First-principles data

| formula | symmetry | system | theory | result |
|---|---|---|---|---|
| CoPt₂Ni | P-1, triclinic | - | hybrid DFT (HSE06) | calculated band gap 0.00 eV |
| Sn3Ge3S2Te4 | Cm | - | DFT (PBEsol) | bulk modulus B0 39 GPa |
| Ag₂ZnPbS₄ | I-4, tetragonal | - | hybrid DFT (HSE06) | enthalpy of formation -0.36 eV/atom |
| Ga2AlB3N2P4 | Cm | +1.5% biaxial strain in the (001) plane, other dimensions held | DFT (r2SCAN) | strain energy 6.268 meV atom⁻¹; mean biaxial stress (tension positive) 4.924 GPa |
| Pb₄Hg₂Se₅Te | P-3m1, trigonal | - | r²SCAN+SOC | volume per atom 28.0 Å³ per atom |
| V3Mo2 | R-3m | at 12 GPa | hybrid DFT (HSE06) | volume per atom 13.3 Å³ per atom |
| Ni₄SeO₃ | I-42m, tetragonal | - | HISS | alloy formation enthalpy from the P42/mmc parent compounds NiO and NiSe 273.2 meV atom⁻¹ |
| Tl2PdCl3Br | Amm2 | -1.6% uniaxial strain along [001] | TASK | calculated smallest direct gap 1.886 eV |
| GaBAs₂ | P-4m2, tetragonal | at 12 GPa | hybrid DFT (HSE06) | calculated smallest direct gap 1.206 eV |
| SnPb₃SSe₂Te | Pmm2, orthorhombic | - | DFT (r2SCAN) | density 7.344 g/cc; average distance from each atom to its closest neighbor 2.970 Å; a-axis lattice constant 4.355 Å; unit cell dimension b 6.210 Å; c lattice constant 8.845 Å; mean Pb–neighbor distance (6 nearest neighbors) 3.120 Å |
| In₃Al₂P₄Sb | R3m, rhombohedral | - | WC | calculated band gap 0.30 eV |
| 2H-tantalum disulfide | - | +3% uniaxial strain along [11-20], other dimensions held | r²SCAN+D3(BJ) | softest optical mode frequency at q = 0 (negative if unstable) 23.81 cm-1 |